[r²SCAN] AuInGa2 (P4/mmm): atomic volume = 19.7 Å³ per atom